Computed values

Crystal  Space group  Theory  max. d_SHG (all polarizations parallel, λ = 1064 nm) [pm/V]  Powder d_eff (λ = 1064 nm) [pm/V]  Nonlinear optical figure of merit d²/n³ for phase matching at 1064 nm [pm²/V²]
tetragonal potassium tetraperoxotantalate  I4̄2m  at 1064 nm, r²SCAN carried to HSE06's gap by Miller's rule  0.33  0.24  0.01